r2SCAN+rVV10 predicts that Va$_\text{Si}$ (q = 0) (site 7 of 8) in HfTiNi$_2$Si$_8$ in P1, no. 1 (cell size N$_{atoms}$ = 36) has a density of states N(E) averaged over approximately E$_F$ ± 0.4 eV of 0.386 states/eV per atom. MS-PBEl gives Ir$_\text{Ru}$ in Ca$_2$La$_2$Ru in P2/m, no. 10 (substituted fraction x = 1/6) a density of states N(E) averaged over approximately E$_F$ ± 0.4 eV of 0.925 states/eV per atom. DFT-r2SCAN gives Ga$_\text{Si}$ (site 2 of 2) in Hf$_3$Si$_3$N$_8$ in C2, no. 5 (substituted fraction x = 1/6) a ΔE$_{sub}$ of 2.0 eV. DFT-HSE06 gives Sb substituting for Se (site 1 of 3) in Be2Zn5S4Se3 in R3m (1 in 9) a ΔE$_{sub}$ of 3.2 eV. DFT-PBEsol gives B substituting for C (next to 6 Nb) in TiNbCAs in P-3m1 (1 in 8) a density of states N(E) averaged over approximately E$_F$ ± 0.4 eV of 0.336 states/eV per atom. DFT-HSE06 gives the (001) surface of Pb3S2I2 in C2/m (16.2 Å film) a theoretical electronic band gap of 2.2 eV. DFT-r2SCAN predicts that In2AlPAs2 in P-3m1 has a unit-cell edge length a of 3.870 Å, a unit cell dimension c of 9.549 Å, a density ρ of 5.865 g/cm3, an average distance from each atom to its closest neighbor of 2.687 Å and a shortest interatomic distance of 2.647 Å. DFT-r2SCAN predicts that SrNi$_4$P$_2$ in P4$_2$/mnm, no. 136 has an average volume per atom of 13 Å³/atom.